When O atom adsorbed on Ru(0001) at a CH$_2$CHCHCH$_2$ precoverage of 2.0 nm⁻² (in-plane cell area 1.02 nm²) is calculated with optB88-vdW//rev-vdW-DF2 (remark: the same calculation in rev-vdW-DF2 missed its lab check on clean surfaces), the energy of formation from H$_2$O(g) and H$_2$(g) is -0.69 eV and the ΔΔE_ads vs. clean surface (positive = weaker binding) is -0.01 eV.
We ran optB88-vdW//rev-vdW-DF2 on Al(CH3)Br adsorbed on W(110) (remark: the same calculation in rev-vdW-DF2 missed its lab check; a bond is so stretched that an adsorbate may be little more than its pieces; some starts fell apart, so it may be short-lived) and found that its formation energy taking Al(s), HBr(g), CH$_4$(g) and H$_2$(g) as the reference states is -2.74 eV.
When AlH$_3$F/IrAl(110) with mixed Al/Ir termination is calculated with r2SCAN+rVV10//rev-vdW-DF2 (remark: the same calculation in rev-vdW-DF2 missed its lab check), the formation energy referenced to solid Al and gas-phase HF and H$_2$ is -4.68 eV.
We ran r2SCAN on one added water molecule (whole or as two hydroxyls) in amorphous Ga-Zn oxide (Ga:Zn = 2:1) (at a site beside a void where it rests at charge 0 as a whole molecule, with O bonded to Zn at 2.14 Å, Fermi level at the conduction band minimum, against water vapour) (remark: a learned potential made the glass; not checked against measurements, and a related check on crystals missed; without dispersion; one site in one model) and found that its defect formation energy, q = 0 is -0.84 eV.